When Nb5Mn4Ru in P4/mmm is calculated with OFR2 (remark: doubtful: the average over energy may be far from the value at the Fermi level itself, and can even change the other way), the DOS near E_F (about ±0.2 eV) is 0.458 states/eV per atom.